DFT results

Task: estimate the MACE-MPA-0 (machine-learned potential) result for cubic Laves phase CaPd2.
Answer: lowest optical phonon at the zone centre (negative if imaginary) 66.76 cm⁻¹

Task: estimate the PET-OMat-S (machine-learned potential) result for Li2CdSTe [P3m1].
Answer: lowest optical phonon at the zone centre (negative if imaginary) 76.30 cm⁻¹

Task: estimate the PET-OMat-S (machine-learned potential) result for Mg6S5Te [R3].
Answer: lowest optical phonon at the zone centre (negative if imaginary) 66.81 cm⁻¹

Task: estimate the PBEsol result for NaAc2FeO6 [Fm-3m] (remark: not the ground state).
Answer: lowest optical phonon at the zone centre (negative if imaginary) -143.8 cm⁻¹